| formula | space group | functional | electronic DOS in a window of about ±0.2 eV centered on the Fermi energy [states/eV per atom] | average band velocity magnitude at E_F [10⁵ m/s] |
|---|---|---|---|---|
| Heusler TiNi2Ga | Fm-3m | vdW-DF-C09 | 0.832 | 2.891 |